Computed values

Compound	Space group	Case	Method	Work function [eV]
ScNi4Sn	F-43m	(100) surface, ending in Sc over 2 Ni	r2SCAN	3.25
CaSb2	P21/m	(10-1) surface, ending in Sb over Sb	r²SCAN+rVV10	4.53